Simulation summary

DD-PBE0 on HSE06 geometries gives the Hf-F pair (Hf_In–F_i) in bixbyite indium oxide (charge +1, spin 1/2, on the In site with 6 O at a mean 2.19 Å, about C1 symmetry, nucleus: In with 6 O at 2.11 to 2.34 Å, 2.34 Å from the atom with the most spin) (remark: a lower, rearranged state exists; the sign means little, as η is near 1) a quadrupole coupling eQVzz/h of ¹¹⁵In of 142 MHz.
RPBE//rev-vdW-DF2 predicts that the dissociation of adsorbed CCC to adsorbed C2 and C on the Ru(10-15) surface with atomic oxygen preadsorbed at a coverage of 14.8 nm⁻² (1.35 nm² cell) (remark: not checked against measurements; the surface itself rearranges; the layer rearranges into a higher form than its reference, and a lower one may exist; the search may have missed a lower arrangement of the layer) has a reaction energy (each species adsorbed separately) of 0.13 eV.
r²SCAN+rVV10//rev-vdW-DF2 gives the reaction Rh(acac)(cod)* → Rh(acac)* + cod* on Rh(211) precovered with 11.2 B per nm² (1.78 nm² cell, acac: acetylacetonate, cod: 1,5-cyclooctadiene) (remark: the same calculation in rev-vdW-DF2 missed its lab check on clean surfaces' barriers; the barrier may be far too high, as the path may not begin at the reactant's lowest pose; DFT didn't follow the whole path; the slab's lower magnetic state isn't used) an energy of the transition state relative to the gas-phase reactant of -2.76 eV.
DFT (PBEsol) gives F transport along the Σ9 (221) symmetric [1-10]-tilt grain boundary in face-centered cubic Ir (remark: the same calculation in r2SCAN missed its lab check) an energy of the substitutional F above the most stable state of F there of 0.00 eV, an energy of the pair of substitutional F and a vacancy on Ir sites above the most stable state of F there of 1.25 eV and an energy of the interstitial F above the most stable state of F there of 1.14 eV.